| Compound | Symmetry | Theory | Remark | Alloy formation enthalpy from the R-3m parent compounds Bi<sub>4</sub>Se<sub>3</sub> and Bi<sub>4</sub>S<sub>3</sub> [meV/atom] |
|---|---|---|---|---|
| Bi4 S2 Se1 | C2/m | N12 | doubtful: it includes the strain energy of another functional's geometry | 14.08 |
| ordered Bi<sub>4</sub>Se<sub>0.5</sub>S<sub>2.5</sub> | C2/m | r2SCAN+D3(BJ) | doubtful: it includes the strain energy of another functional's geometry | 7.938 |